crystal & space group & case & experiment & method & remark & result \\
\hline
Ag3Ir3Mo2W4 & No. 6 & - & - & PET-OMAD-S (machine-learned potential) & - & formation energy 0.2 eV/atom \\
BaO6PbTi2 & No. 38 & - & - & r2SCAN & - & formation energy -3.0 eV/atom \\
AuBr2Cu & No. 166 & - & - & PBEsol & - & formation energy 0.0 eV/atom \\
Sn3GeSi2N8 & Pm & +1.5% biaxial strain in the (001) plane, other dimensions held & - & PBE & - & calculated smallest direct gap 1.117 eV \\
C5Ta6 & No. 12 & - & - & LAK & doubtful: it includes the strain energy of another functional's geometry & formation energy -0.7 eV/atom \\
AlCu2In & No. 10 & - & - & SevenNet-l3i5 (machine-learned potential) & doubtful: it relaxed to a cell whose proportions differ from the given one's by over 8% & volume 16 Å³/atom \\
sinoite (N2OSi2) & - & - & formation enthalpy = -887.5 kJ/mol (sinoite, 298.15 K) & PBEsol & - & formation energy -1.8 eV/atom \\
As2S3 & - & two-dimensional crystal, uniaxially strained in-plane by -2%, normal to a shortest lattice vector & - & SCAN & - & ionization energy 6.0 eV \\
AlLa2O6Sc & No. 87 & +3% equibiaxial strain in (001), other strain components zero & - & PBEsol & - & mean electron effective mass 0.75 m_e \\
AsGa2Sb & No. 31 & - & - & PBEsol & - & lowest optical phonon at the zone centre (negative if imaginary) 49.08 cm⁻¹ \\
FeMnNi6 & No. 123 & - & - & PET-OMat-S (machine-learned potential) & - & shear modulus (Hill average) 93.20 GPa; Young's modulus (Hill average) 236.4 GPa; elastic constant C11 242.6 GPa; elastic constant C12 132.0 GPa; elastic constant C13 134.9 GPa; elastic constant C33 243.4 GPa \\
AlHf2N3Ti2 & No. 194 & under biaxial strain of +1% in the (0001) plane & - & r2SCAN & - & lattice constant a 3.132 Å; lattice constant c 23.81 Å; density 8.565 g/cm³; mean distance to the nearest neighbour 2.259 Å; shortest distance from Hf to its first shell of neighbours 2.203 Å; longest distance from Hf to its first shell of neighbours 2.266 Å \\
NaW2O6 & Fm-3m & - & - & PBEsol & - & density of states within about 0.2 eV of the Fermi level 0.145 states/eV per atom \\
CsTlFBr & P4mm & - & - & r2SCAN & - & mean electron effective mass 0.47 m_e \\
BiSbSe2Te & - & two-dimensional crystal & - & PBE+D3(BJ) & - & electron affinity 4.8 eV \\
C3Eu2Fe17 & No. 166 & - & - & PBE+U & - & largest spin moment on one atom 6.690 μB \\
MgMnO2 & P4/mmm & - & - & PBEsol & not the ground state & net magnetic moment 0.8 μB/atom \\
TaNbN & P3m1 & - & - & MACE-MPA-0 (machine-learned potential) & - & formation energy -0.9 eV/atom \\
AsK4Li2P & No. 38 & - & - & HSE06@PBE & - & calculated band gap 1.4 eV \\
AsS3Tl3 & No. 160 & under biaxial strain of -2% in the (11-20) plane & - & PBEsol & - & lowest optical phonon at the zone centre (negative if imaginary) 26.43 cm⁻¹ \\
GeO8Si3 & No. 5 & - & - & SevenNet-l3i5 (machine-learned potential) & - & volume 15 Å³/atom \\
MoPt & No. 187 & at 8 GPa & - & PBEsol & - & calculated band gap 0.0 eV \\
Ge5Si3Sn2 & No. 160 & - & - & GFN1-xTB (tight binding) & - & shear modulus (Hill average) 30.20 GPa; Young's modulus (Hill average) 78.97 GPa; elastic constant C11 112.0 GPa; elastic constant C12 47.85 GPa; elastic constant C13 42.22 GPa; elastic constant C33 126.3 GPa \\
AsK3 & No. 225 & - & - & optB88-vdW & - & calculated band gap 0.7 eV \\